Simulation summary

When Sc2Te3 [Fddd] (+1% biaxial strain in the (100) plane) is calculated with MACE-MPA-0 (machine-learned potential), the ΔE vs. the undeformed cell is 1.287 meV per atom and the mean in-plane normal stress in the tension-positive convention is 0.659 GPa.